DFT results

optB88-vdW//rev-vdW-DF2 gives the reaction Ru(EtCp)(dmpd)* → Ru(cyclo[C(CHCH3)CHCHCHCH])(dmpd)* + H* on Ru(0001) precovered with 1.3 (EtCp) per nm² (1.59 nm² cell, dmpd: 2,4-dimethylpentadienyl) (remark: the same calculation in rev-vdW-DF2 missed its lab check on clean surfaces' barriers; any barrier to entering the layer is left out) an E$_{TS}$ relative to the gas-phase reactant of -0.73 eV.

RPBE//rev-vdW-DF2 gives the reaction Mo(CH2CHCH2)Cp(CO)2* → Mo(CH2CHCH2)(CO)2* + (Cp)* on Mo(110) precovered with 4.6 H per nm² (1.75 nm² cell) (remark: DFT didn't follow the whole path) an E$_{TS}$ relative to the gas-phase reactant of -0.07 eV.